Calculated properties

Task: estimate the an independent-particle absorption spectrum (r²SCAN, shifted to G0W0's gap) result for Sr<sub>2</sub>SbCl in R-3m, #166.
Answer: calculated energy of the absorption threshold above the fundamental gap 0.05 eV, birefringence at 589 nm 0.165 and n(589 nm) 2.74

Task: estimate the an independent-particle absorption spectrum (r²SCAN+rVV10, shifted to HSE06's gap) result for Cs<sub>2</sub>NaNbSe<sub>4</sub> in Fddd, #70.
Answer: calculated energy of the absorption threshold above the fundamental gap 0.23 eV, birefringence at 589 nm 0.017 and n(589 nm) 2.25